Computed values

beta-Ga2O3 in No. 12, As substitutional on O, at the O site with 3 Ga neighbors (average distance 1.87 Å), spin moment 0 μB in the +1 charge state and 1 μB in the 0 charge state, with the 0 charge state in a metastable structure; r2SCAN (remark: one charge is never the lowest (negative U); from an extrapolated curve; such values missed their lab check); reorganization energy in charge state 0, from the optimized geometry of charge state +1: 1.44 eV; mean number of phonons emitted (Huang–Rhys factor) on relaxing in charge state 0 from the charge +1 geometry: 41